DFT results

LDA+U run on BaMnO3 (P6_3mc) (remark: not the ground state; doubtful: it includes the strain energy of another functional's geometry) finished: E − E(P63cm) = 1.100 meV per atom